{"formula": "an O vacancy with 2 N in place of 2 O beside it near the interface of Al2O3 on Al0.25Ga0.75N(0001)", "case": "0.8 Å into the amorphous Al2O3 from interface 1, the Ga face, (0001), of Al0.25Ga0.75N against Al2O3", "xc": "DFT (r2SCAN)", "remark": "one site in one model; the glass itself may hold the carrier; the same calculation in HSE06 missed its lab check", "(+1/0) charge transition level above the VBM of Al0.25Ga0.75N [eV]": 0.87}
{"formula": "Al vacancy near the SiO2/Al0.25Ga0.75N interface, polar faces of Al0.25Ga0.75N", "case": "0.6 Å into the Al0.25Ga0.75N from interface 1, the metal face, (0001), of Al0.25Ga0.75N against SiO2, at a site bonded to 3 N + 1 O", "xc": "HISS", "remark": "one site in one model; the same calculation in HSE06 missed its lab check", "(-1/-2) charge transition level above the VBM of Al0.25Ga0.75N [eV]": 2.56, "(-2/-3) charge transition level above the VBM of Al0.25Ga0.75N [eV]": 3.39}
{"formula": "Si DB (N_3 back-bonds) with added O, Si3N4 on polar Al0.25Ga0.75N, near-interface", "case": "1.0 Å into the amorphous Si3N4 from interface 2, the N face, (000-1), of Al0.25Ga0.75N against Si3N4", "xc": "DFT (r2SCAN)", "remark": "one site in one model; a lower structure may be missing; the passivant also bonds to other atoms; its rebonding leaves an atom further out short of a bond; the same calculation in HSE06 missed its lab check", "(+1/-1) charge transition level above the VBM of Al0.25Ga0.75N [eV]": 1.41}